Crystal  Case  Method  Remark  Forward barrier from the adsorbed state [eV]  Barrier height measured from the separated reactants [eV]  Reverse barrier from the adsorbed products [eV]
α-cristobalite SiO2(101) surface with 4.9 single silanol groups/nm²  reaction O-Zr(MeCp)2(OMe)* + H2O → O-Zr(MeCp)2(OH)* + MeOH (co-reactant's ligand exchange; following O-H* + Zr(MeCp)2Me(OMe) → O-Zr(MeCp)2(OMe)* + CH4; the grafted Zr is bonded to one O of the surface), 1.63 nm² cell  HSE06-D3(BJ)//r²SCAN+rVV10  r2SCAN+rVV10 missed its lab check on barriers; a higher saddle may lie on the way  0.87  0.38  0.85